Computed values

crystal; system; theory; remark; adsorption energy before reaction, E(adsorbed) − E(separated) [eV]; E(product) − E(separated reactants) [eV]
otherwise H-covered Si(001)-2×1 with unrebonded SB steps; reaction SnH4(g) → SnH3* + H* (dissociative adsorption) at two neighbouring atoms of a step's edge (bare Si and bare Si), 4.73 nm² cell; rev-vdW-DF2//r2SCAN+rVV10; not checked against measurements; -0.24; -2.58